{"compound": "monoclinic Al₂Se₅", "space_group": "#12", "system": "isolated sheet, layer count 1", "method": "DFT (r2SCAN)", "reciprocal of the direction-averaged inverse hole effective mass [mₑ]": 1.448}
{"compound": "tetragonal Sr₂FeMoO₆", "space_group": "#87", "system": "(100) surface, 5.5 Å thin film", "method": "hybrid DFT (HSE06)", "maximum local spin moment [Bohr magnetons]": 3.298}
{"compound": "Mg₅Zr₄", "system": "thin (101)-oriented layer, ~8 Å thick ({103} of the parent tetragonal lattice), outermost Mg replaced by In", "method": "DFT (PBEsol)", "E_vac − EF [eV]": 3.95}
{"compound": "monoclinic Na₃ScF₆", "space_group": "#14", "system": "titanium on the scandium site, 1-in-4 replacement", "method": "PET-OMat-S (machine-learned potential)", "substitutional energy [eV]": 2.23}
{"compound": "orthorhombic MnPt₂Zn₈", "space_group": "#71", "system": "(010) surface, 3.5 Å thin film", "method": "PBEsol+DMFT", "remark": "not the ground state", "maximum long-time d-shell magnetic moment in the paramagnetic phase [Bohr magnetons]": 3.844, "max. d-shell μ_inst [Bohr magnetons]": 3.883}
{"compound": "monoclinic Ta₂W₂SSe₇", "space_group": "#6", "system": "neutral selenium vacancy (site 7 of 7), 24-atom cell, chemical potentials of the pure elements", "method": "hybrid DFT (HSE06)", "remark": "doubtful: it includes the strain energy of another functional's geometry", "ΔEf [eV]": 3.24}
{"compound": "TiMn2Al", "space_group": "Fm-3m", "system": "(110) surface, 6.2 Å film", "method": "DFT (r2SCAN)", "remark": "doubtful", "E_vac − EF [eV]": 4.26}
{"compound": "tetragonal MgLa₂Y", "space_group": "#119", "system": "(100) surface, 12.3 Å thin film", "method": "SevenNet-l3i5 (machine-learned potential)", "γ_surf [J m⁻²]": 0.42}